BLYP run on SnCaN2 (#166) (remark: doubtful: the cell is unstable against strain in DFT) finished: elastic constant C11 = 76.23 GPa, elastic constant C12 = 27.34 GPa, elastic constant C13 = 32.59 GPa, elastic constant C33 = 181.5 GPa, elastic constant C44 = 0.05 GPa
PET-OMat-S (machine-learned potential) run on WZrGe2 (#187) (remark: doubtful: the cell is unstable against strain in DFT) finished: elastic constant C11 = 128.1 GPa, elastic constant C12 = 170.7 GPa, elastic constant C13 = 112.5 GPa, elastic constant C33 = 163.7 GPa, elastic constant C44 = 79.85 GPa
PET-OMat-S (machine-learned potential) run on NiW (#221) (remark: doubtful: the cell is unstable against strain in DFT) finished: elastic constant C11 = 128.9 GPa, elastic constant C12 = 304.7 GPa, elastic constant C44 = 66.48 GPa
PET-OMat-S+D3(BJ) (machine-learned potential) run on HfSiC2 (#115) finished: elastic constant C11 = 319.1 GPa, elastic constant C12 = 59.06 GPa, elastic constant C13 = 131.3 GPa, elastic constant C33 = 284.8 GPa, elastic constant C44 = -11.10 GPa
PET-OMat-S (machine-learned potential) run on Mg3S2 (#155) (remark: doubtful: the cell is unstable against strain in DFT) finished: elastic constant C11 = 56.53 GPa, elastic constant C12 = 46.46 GPa, elastic constant C13 = 26.12 GPa, elastic constant C33 = 107.5 GPa, elastic constant C44 = -46.26 GPa
PBEsol run on TiTaGe2 (P4/mmm) (remark: doubtful: the cell is unstable against strain in DFT) finished: elastic constant C11 = 199.5 GPa, elastic constant C12 = 129.7 GPa, elastic constant C13 = 127.7 GPa, elastic constant C33 = 214.5 GPa, elastic constant C44 = 23.94 GPa
PET-OMat-S (machine-learned potential) run on SnCu2Pd (#187) (remark: doubtful: the cell is unstable against strain in DFT) finished: elastic constant C11 = 97.24 GPa, elastic constant C12 = 128.0 GPa, elastic constant C13 = 81.66 GPa, elastic constant C33 = 148.1 GPa, elastic constant C44 = 28.47 GPa
PET-OMat-S (machine-learned potential) run on AgNi (#141) finished: elastic constant C11 = 138.6 GPa, elastic constant C12 = 146.8 GPa, elastic constant C13 = 115.2 GPa, elastic constant C33 = 173.7 GPa, elastic constant C44 = 53.50 GPa
PBEsol run on MoTiC (#156) (remark: doubtful: the cell is unstable against strain in DFT) finished: elastic constant C11 = 423.5 GPa, elastic constant C12 = 160.8 GPa, elastic constant C13 = 123.1 GPa, elastic constant C33 = 415.8 GPa, elastic constant C44 = 4.41 GPa
PET-OMat-S (machine-learned potential) run on In2CuAg (#164) finished: elastic constant C11 = 58.18 GPa, elastic constant C12 = 55.49 GPa, elastic constant C13 = 46.26 GPa, elastic constant C33 = 89.47 GPa, elastic constant C44 = 22.70 GPa
PBEsol run on IrRuSi2 (#123) (remark: doubtful: the cell is unstable against strain in DFT) finished: elastic constant C11 = 263.1 GPa, elastic constant C12 = 360.5 GPa, elastic constant C13 = 196.0 GPa, elastic constant C33 = 436.7 GPa, elastic constant C44 = 102.8 GPa
PBEsol run on copper scandium oxide (#166) (remark: doubtful: the cell is unstable against strain in DFT) finished: elastic constant C11 = 294.8 GPa, elastic constant C12 = 152.2 GPa, elastic constant C13 = 104.1 GPa, elastic constant C33 = 162.2 GPa, elastic constant C44 = -61.17 GPa
PET-OMAD-S (machine-learned potential) run on ZnAgSb (F-43m) finished: elastic constant C11 = 70.59 GPa, elastic constant C12 = 75.94 GPa, elastic constant C44 = 1.78 GPa
EAM (force field) run on Al3AgCo (#156) finished: elastic constant C11 = 63.39 GPa, elastic constant C12 = 90.91 GPa, elastic constant C13 = 62.53 GPa, elastic constant C33 = 147.0 GPa, elastic constant C44 = 10.08 GPa
PBEsol run on MgPt (#198) (remark: doubtful: the cell is unstable against strain in DFT) finished: elastic constant C11 = 183.2 GPa, elastic constant C12 = 99.09 GPa, elastic constant C44 = -37.00 GPa
PBEsol run on NaNCO (#160), under 2 GPa pressure finished: elastic constant C11 = 46.09 GPa, elastic constant C12 = 21.41 GPa, elastic constant C13 = 32.21 GPa, elastic constant C33 = 119.1 GPa, elastic constant C44 = -6.43 GPa
PET-OMat-S+D3(BJ) (machine-learned potential) run on HgNa2I4 (#111) (remark: doubtful: it relaxed to a cell whose proportions differ from the given one's by over 8%) finished: elastic constant C11 = 23.27 GPa, elastic constant C12 = 7.28 GPa, elastic constant C13 = 6.26 GPa, elastic constant C33 = 8.35 GPa, elastic constant C44 = 0.14 GPa
PET-OMAD-S (machine-learned potential) run on titanium (#225) finished: elastic constant C11 = 87.37 GPa, elastic constant C12 = 103.5 GPa, elastic constant C44 = 50.33 GPa, highest zone-centre vibration of the computed cell = 190.2 cm⁻¹
PET-OMAD-S (machine-learned potential) run on CuRhWTi (#99) (remark: doubtful: the cell is unstable against strain in DFT) finished: elastic constant C11 = 234.7 GPa, elastic constant C12 = 235.4 GPa, elastic constant C13 = 160.7 GPa, elastic constant C33 = 309.6 GPa, elastic constant C44 = 113.2 GPa
PBEsol run on In2AgTi (#156) (remark: doubtful: the cell is unstable against strain in DFT) finished: elastic constant C11 = 100.3 GPa, elastic constant C12 = 73.45 GPa, elastic constant C13 = 54.45 GPa, elastic constant C33 = 117.0 GPa, elastic constant C44 = -61.93 GPa
PBEsol run on NaAs3 (R-3m) (remark: doubtful: the cell is unstable against strain in DFT) finished: elastic constant C11 = 4.67 GPa, elastic constant C12 = 28.23 GPa, elastic constant C13 = 11.05 GPa, elastic constant C33 = 23.91 GPa, elastic constant C44 = 1.53 GPa
PBEsol run on AlPtTi2 (#123) (remark: doubtful: the cell is unstable against strain in DFT) finished: elastic constant C11 = 124.0 GPa, elastic constant C12 = 201.4 GPa, elastic constant C13 = 132.9 GPa, elastic constant C33 = 216.7 GPa, elastic constant C44 = 63.93 GPa
PET-OMat-S (machine-learned potential) run on NaMgGe (P4/nmm) (remark: doubtful: the cell is unstable against strain in DFT) finished: elastic constant C11 = 30.92 GPa, elastic constant C12 = 37.84 GPa, elastic constant C13 = 19.12 GPa, elastic constant C33 = 50.98 GPa, elastic constant C44 = 18.22 GPa
PET-MAD-S 1.6 (machine-learned potential) run on NbW3 (Pm-3m) (remark: doubtful: the cell is unstable against strain in DFT) finished: elastic constant C11 = 78.94 GPa, elastic constant C12 = 281.5 GPa, elastic constant C44 = -54.57 GPa
PET-OMAD-S (machine-learned potential) run on AlBP2 (#156) finished: elastic constant C11 = 155.3 GPa, elastic constant C12 = 50.55 GPa, elastic constant C13 = 75.99 GPa, elastic constant C33 = 233.1 GPa, elastic constant C44 = -107.6 GPa
EAM (force field) run on D022 tantalum trialuminide (#139) finished: elastic constant C11 = 116.0 GPa, elastic constant C12 = 156.6 GPa, elastic constant C13 = 92.47 GPa, elastic constant C33 = 110.4 GPa, elastic constant C44 = 33.24 GPa
PET-MAD-S 1.6 (machine-learned potential) run on Zr2P2S (#164) (remark: doubtful: the cell is unstable against strain in DFT) finished: elastic constant C11 = -126.6 GPa, elastic constant C12 = 269.8 GPa, elastic constant C13 = 39.80 GPa, elastic constant C33 = 153.5 GPa, elastic constant C44 = -754.0 GPa
PBEsol run on Sn2CuAg (#156) (remark: doubtful: the cell is unstable against strain in DFT) finished: elastic constant C11 = 68.03 GPa, elastic constant C12 = 71.14 GPa, elastic constant C13 = 67.90 GPa, elastic constant C33 = 89.45 GPa, elastic constant C44 = -19.33 GPa
PBE run on calcium digermanide (#139) (remark: doubtful: the cell is unstable against strain in DFT) finished: elastic constant C11 = 44.73 GPa, elastic constant C12 = 23.80 GPa, elastic constant C13 = 9.48 GPa, elastic constant C33 = 137.8 GPa, elastic constant C44 = -14.11 GPa
PET-OMat-S (machine-learned potential) run on RhCuO2 (#166), constrained to the CuAlO2 lattice finished: elastic constant C11 = 313.0 GPa, elastic constant C12 = 228.3 GPa, elastic constant C13 = 303.7 GPa, elastic constant C33 = 695.8 GPa, elastic constant C44 = -3.36 GPa
SevenNet-0 (machine-learned potential) run on VTaCN (P-6m2) finished: elastic constant C11 = 250.2 GPa, elastic constant C12 = 251.8 GPa, elastic constant C13 = 160.3 GPa, elastic constant C33 = 567.6 GPa, elastic constant C44 = 73.77 GPa
PBE run on HfP2 (P6/mmm) (remark: doubtful: the cell is unstable against strain in DFT) finished: elastic constant C11 = 105.8 GPa, elastic constant C12 = 172.2 GPa, elastic constant C13 = 80.41 GPa, elastic constant C33 = 203.7 GPa, elastic constant C44 = 3.82 GPa